DFT results

crystal, case, theory, remark, out-of-plane potential step at electron sheet concentration ns = 3×10¹³ cm⁻² [mV]
van der Waals stack of 3 MoS2 monolayers in an AbA–CaC–AbA arrangement, "planes listed from the bottom, A/B/C for anions, doped via symmetric top and back gates, Fermi-Dirac smearing of 300 K, coordinates frozen, lower vacuum potential subtracted from upper, both extrapolated to halfway between the outermost atoms", rev-vdW-DF2 with spin-orbit coupling, the same calculation in r2SCAN+rVV10 missed its lab check, 0.0